{"compound": "orthorhombic Mo₃S₄Se₄W", "space_group": "Imm2, orthorhombic", "system": "As on the S site (As_S) (next to 2 Mo and 1 W), As doping level: 12.5%", "method": "rVV10", "remark": "doubtful: the moment doesn't fit the electron count, so bands are partly filled on this k-mesh", "theoretical widest gap near the Fermi level [eV]": 0.591, "theoretical gap between filled and empty levels [eV]": 0.000}
{"compound": "orthorhombic Cs₂AgVS₄ (cesium silver vanadium sulfide)", "space_group": "Fddd, orthorhombic", "system": "Sn on the vanadium site (Sn_V), Sn doping level: 16.7%", "method": "PBEsol", "net spin moment of the cell [μB]": 0.966, "largest spin moment on one atom [μB]": 0.068}
{"compound": "tetragonal V-Cr-Pt compound VCrPt₆", "space_group": "P4/mmm, tetragonal", "method": "r2SCAN", "net moment [μB/atom]": 0.54}
{"compound": "rhombohedral Ba₃W₂O₉ (barium tungsten oxide)", "space_group": "R-3c, rhombohedral", "system": "Rh on the W site (Rh_W), 1 of 4 replaced", "method": "HSE06", "theoretical gap between filled and empty levels [eV]": 2.416, "net spin moment of the cell [μB]": 3, "largest spin moment on one atom [μB]": 1.121}
{"compound": "rhombohedral Br₂IK (10-10)", "space_group": "R-3m, rhombohedral", "system": "thickness t = 9.1 Å", "method": "HISS", "ionization energy [eV]": 7.16}
{"compound": "trigonal La-Fe compound La₂Fe₃", "space_group": "P-3m1, trigonal", "system": "Mo on the Fe site (Mo_Fe) (6-fold site), 1 of 18 replaced", "method": "r2SCAN", "remark": "doubtful", "substitution energy [eV]": 0.70}
{"compound": "monoclinic Y₅ZrSb₆ (yttrium zirconium antimonide)", "space_group": "C2/m, monoclinic", "system": "neutral Y vacancy (V_Y) (site 1 of 3), 36-atom simulation cell", "method": "HSE06", "density of states within about 0.4 eV of the Fermi level [states/eV per atom]": 0.159}
{"compound": "orthorhombic Ni₂AgZnF₈ (nickel silver zinc fluoride)", "space_group": "Cmmm, orthorhombic", "system": "neutral F vacancy (V_F) (next to 1 Ag, 1 F and 2 Ni), 24-atom simulation cell", "method": "HISS", "remark": "not the ground state", "net spin moment of the cell [μB]": 7, "largest spin moment on one atom [μB]": 1.806}